Calculated properties

Compound  Case  Theory  Remark  Highest harmonic wavenumber of the defect's atoms, with the host held [cm-1]  Bader charge of that F [e]
substitutional fluorine impurity (F_O) in low-density (5.53 g cm⁻³) amorphous InGaZnO4  charge +1, as a fluoride ion, with F bonded to In at 2.15 Å, In at 2.19 Å, Zn at 2.34 Å  r2SCAN  a learned potential made the glass  405  -0.78
F_O defect in a-In-Ga-Zn-O with a cation ratio of In:Ga:Zn = 2:3:1  charge -1, as a fluoride ion, with two electrons trapped near it, with F bonded to In at 2.20 Å, In at 2.25 Å  r2SCAN  a learned potential made the glass; in a larger cell the conduction band may take its electrons  312  -0.80
F_O defect in a-In-Ga-Zn-O with a cation ratio of In:Ga:Zn = 1:2:1  charge -1, as a fluoride ion, with two electrons trapped near it, with F bonded to Zn at 2.02 Å, Ga at 2.04 Å  r2SCAN  a learned potential made the glass; the ion has left its site, so it's more like an interstitial near a neutral vacancy  331  -0.81
interstitial fluorine in amorphous Ga2O3  charge -1, as a fluoride ion, with F bonded to Ga at 1.92 Å, Ga at 2.12 Å  r2SCAN  a learned potential made the glass  407  -0.80